Simulation summary

SnSi6 (space group P6_3/mmc, #194) was studied in r2SCAN meta-GGA, where its computed band gap Eg equals 0.00 eV. Within r2SCAN meta-GGA, Na3K2B3 (space group I4/mmm, #139) is found to have a computed band gap Eg of 0.00 eV. Within the relaxation of a second structure type (r2SCAN), rutile manganese difluoride (space group P4_2/mnm, #136) is found to have a shift in the uncorrected DFT energy gap on conversion to the CaF₂-type polymorph of 0.46 eV and a ΔV/V₀ (original structure → fluorite) of -12.1 %. CaCO3 (space group P-1) was studied in DD-r2SCANH, where its computed band gap Eg equals 9.30 eV. Within HSE06 hybrid DFT, RuPdYO5 (space group P2_1/c, #14) is found to have a cell volume per atom of 11.8 A^3/atom. Ca5CAs2 (space group C2/m) was studied in r2SCAN meta-GGA, where its computed band gap Eg equals 0.00 eV. Within r2SCAN meta-GGA, CaRbS (space group P4/nmm, #129) is found to have a cell volume per atom of 54.5 A^3/atom. SnCoF4 (space group P2_1, #4) was studied in r2SCAN+U+rVV10, where its volumetric mass density equals 4.93 g cm⁻³ and its ΔE vs. competing phases equals 19 meV atom⁻¹. Within r2SCAN+U, Fe2ZnF8 (space group P-4, #81) is found to have a G of 18 GPa and a Young's modulus E of 46 GPa. Zn4Te3Se (space group P-43m) was studied in HSE06 hybrid DFT, where its computed band gap Eg equals 2.03 eV. Within r2SCAN meta-GGA, Nb4V12BeB9 (space group P4/mcc) is found to have a volumetric mass density of 6.35 g cm⁻³, a ΔE vs. competing phases of 76 meV atom⁻¹, a cohesive energy of the solid of 6.06 eV/atom and an electronic density of states at the Fermi level N(EF) of 0.64 per eV per atom. Au3Mn2 (space group I4/mmm, #139) was studied in r2SCAN meta-GGA, where its energy by which FM order is favored over the best competing order equals -90.3 meV per magnetic atom. MnBiO4 (space group I4_1/amd, #141) was studied in HSE06 hybrid DFT, where its computed band gap Eg equals 2.14 eV. Rb2SCl4 (space group I4/mmm, #139) was studied in r2SCAN+rVV10, where its bulk modulus equals 15 GPa. TeS2 (space group C2) was studied in r2SCAN+rVV10, where its bulk modulus equals 19 GPa. Within r2SCAN+rVV10, Zr3ScN5 (space group P-1, #2) is found to have a net spin moment of 0.00 μ_B/atom. MnFeIn2O6 (space group P31m) was studied in r2SCAN+U, where its stabilization energy of the most stable spin configuration found, collinear or not, relative to the trial's own configuration equals 10.7 meV per magnetic atom, its non-collinear energy gain ΔE at fixed cell and atomic positions equals 11.8 meV per magnetic atom, its spin-spin angle θij of the nearest noncollinear pair equals 120 degrees, its energy lowering from the most stable collinear to a non-collinear spin structure equals 10.7 meV per magnetic atom, its energy gain of noncoplanar order over the lowest coplanar or collinear state equals 0.0 meV per magnetic atom and its ΔE = E(FM) − E(lowest order, noncollinear included) equals 103 meV per magnetic atom. Within HSE06 hybrid DFT, Re2Mo6WC9 (space group P-62m, #189) is found to have a bulk modulus K at the HSE06 level of 416 GPa, a modulus of rigidity from HSE06 of 316 GPa and a HSE06 Young's modulus of 757 GPa. Within r2SCAN+DMFT at 600 K with a fixed double counting, paramagnetic, Fe3WNbHf (space group R3m, #160) (double counting: fixed, bands: r2scan, kelvin: 600) is found to have a PM-state E_gap (DMFT) of 0.0 eV, a max. long-lived local moment mz (DMFT, PM phase) of 0.55 μB and a highest DMFT-calculated instantaneous local moment along the quantization axis of 1.86 μB. The (010) surface of ScRhIr5SnB (space group Imm2) was studied in r2SCAN meta-GGA, where its work function equals 4.60 eV. The (21-30) facet of Fe4WNb (space group P6_3mc, #186) was studied in r2SCAN meta-GGA, where its surface energy equals 2.92 J/m². MoV2O8 (space group P-1, #2) was studied in r2SCAN+rVV10, where its bulk modulus equals 45 GPa. Within r2SCAN+rVV10, MnZrSe3 (space group P-1) is found to have a heat of formation of -1.25 eV/atom. Nb5O7 (space group P4/mmm) was studied in r2SCAN meta-GGA, where its net spin moment equals 0.00 μ_B/atom.